Calculated properties

## Si$_{0.5}$Ge$_{0.5}$(100)-2×1 with 1 ML of H (one on every dimer atom), surface Ge atom (bonded to 2 H and 2 Ge; 0.1 Å above the adsorbate-free surface's top heavy atom) beside reacted SF6 (split into F4S (with no bond to the surface) and 2 × F (on Si)), coverage 0.82 per nm²
r²SCAN ΔSCF on r²SCAN+rVV10 geometries results
remark: its lab check passed, but had no case like this; one random arrangement of the alloy; a 3p hole stands in for the 3d one; other products may be lower
Ge 3d5/2 core ionization energy (relative to the vacuum level of the surface with no adsorbate, calibrated using one experimental peak): 34.02 eV
Ge 3d5/2 core-level shift with respect to the substrate line: 0.39 eV
Ge 3d5/2 CLS in the initial-state approximation, relative to the substrate peak: -0.02 eV
final-state component of the Ge 3d5/2 CLS (referenced to the substrate line): 0.41 eV

## clean Ge(100)-p(2×2) with buckled dimers, surface Ge atom (bonded to 3 Ge, and to N of the adsorbate; 0.5 Å below the adsorbate-free surface's top heavy atom) beside intact adsorbed SiMe3(NMe2), coverage 0.78 per nm²
HSE06 ΔSCF on r²SCAN+rVV10 geometries results
remark: its lab check passed, but had no case like this; a 3p hole stands in for the 3d one
Ge 3d5/2 core ionization energy (relative to the vacuum level of the surface with no adsorbate, calibrated using one experimental peak): 34.24 eV
Ge 3d5/2 core-level shift with respect to the substrate line: 0.42 eV